Computed values

| formula | symmetry | system | theory | average distance from In to its 6 nearest neighbors [angstrom] |
|---|---|---|---|---|
| In3Ga3As2Sb4 | #21 | 1 + 1 superlattice | r²SCAN | 3.040 |